Calculated properties

## Cd7S2Se5 (space group Immm, no. 71), Immm chemical order, 43% hetero-pairs
PET-MAD-S 1.6 (machine-learned potential) results
relative energy taking the Immm atomic ordering with 48% unlike-species pairs as zero: 1.040 meV per atom